Computed values

SrLaCdIn (space group No. 216) by PBEsol → θD from the mean sound velocity 203.2 K
RbPbSbCl6 (space group P312) by PBEsol → θD from the mean sound velocity 111.0 K
MoTaW4 (space group No. 65) by PBEsol → θD from the mean sound velocity 371.6 K
Mg3HgS4 (space group Cmmm) by PBEsol+D3(BJ) → θD from the mean sound velocity 393.4 K
NiCu2Pt (space group No. 123) by PBEsol → θD from the mean sound velocity 335.9 K
ordered PdIn0.5Al0.5 (space group No. 225) by PBEsol → θD from the mean sound velocity 243.3 K
Al2SiSe (space group No. 122) by PBEsol → θD from the mean sound velocity 383.8 K
K5CuO2Te (space group P4/mmm) by PBEsol (remark: doubtful: two programs disagree under PBEsol) → θD from the mean sound velocity 222.2 K
Mn2Fe (space group C2/c) by PBEsol → θD from the mean sound velocity 670.7 K
HfIn2Sn (space group No. 119) by HSE06 → θD from the mean sound velocity 221.7 K
δ′-niobium mononitride (space group No. 194), at a pressure of 5 GPa by PBEsol → θD from the mean sound velocity 766.6 K [lab value: NbN (phase not stated) at ambient pressure: Debye temperature 309 K]
Sr2AgGa (space group No. 225) by PBEsol → θD from the mean sound velocity 198.3 K
Sr4PbTe5 (space group No. 139) by PBEsol → θD from the mean sound velocity 198.4 K
magnesium indium telluride (space group No. 111) by PBEsol → θD from the mean sound velocity 163.8 K
WC-type osmium monoboride by PBEsol → θD from the mean sound velocity 567.2 K
CsYTlInI6 (space group R3) by PET-OMat-S (machine-learned potential) → θD from the mean sound velocity 69.84 K
defect chalcopyrite magnesium gallium selenide by HSE06 → θD from the mean sound velocity 243.3 K
In5P2As2Sb (space group No. 8) by PBEsol → θD from the mean sound velocity 245.7 K
Li6AsSb (space group P-6m2) by PBEsol → θD from the mean sound velocity 389.8 K
ordered Rb0.75K0.25I2 (space group No. 8) by PBEsol → θD from the mean sound velocity 82.41 K
TaNb2HfN4 (space group No. 25) by PBEsol → θD from the mean sound velocity 634.6 K
CdPbBr6 (space group No. 148) by HSE06 → θD from the mean sound velocity 139.5 K
WTa5C6 (space group No. 21) by PBEsol → θD from the mean sound velocity 353.8 K
Hf3TiC4 (space group Cmmm) by HSE06 → θD from the mean sound velocity 612.6 K